Task: estimate the PET-OMat-S (machine-learned potential) result for the (11-20) surface plane of CsCaInBr6 (P312, No. 149) (7.2 Å thick film).
Answer: γ_surf 0.09 J m⁻²

Task: estimate the r2SCAN meta-GGA result for the (0 0 1) surface plane of Y3Ag8 (C2/m, No. 12) (10.9 Å thick film).
Answer: γ_surf 1.16 J m⁻²

Task: estimate the DFT (PBEsol) result for the (110) surface of Sc4RhGa3 (P4/mmm) (7.0 Å film).
Answer: γ_surf 1.45 J m⁻²

Q: What does r2SCAN+SOC give for the (110) surface of TaCu2Al (P4mm) (6.0 Å film)?
A: The γ_surf is 2.11 J m⁻².

Q: What does MACE-MPA-0 (machine-learned potential) give for the (0 1 0) surface plane of Ag2GeS3 (Cc, No. 9) (6.0 Å thick film)?
A: The γ_surf is 0.30 J m⁻².

Task: estimate the r2SCAN+D3(BJ)+SOC result for the (1 1 0) surface plane of HfTiCu (I4mm, No. 107) (10.7 Å thick film) (remark: doubtful: it includes the strain energy of another functional's geometry).
Answer: γ_surf 2.47 J m⁻²

Task: estimate the DFT-LDA result for the (10-10) surface plane of NiAs-type CoS (5.7 Å thick film) (remark: doubtful: it includes the strain energy of another functional's geometry).
Answer: γ_surf 0.68 J m⁻²

Q: What does HSE06 hybrid DFT give for the (1 1 0) surface plane of BaSrCrO4 (P21/m, No. 11) (8.0 Å thick film)?
A: The γ_surf is 0.57 J m⁻².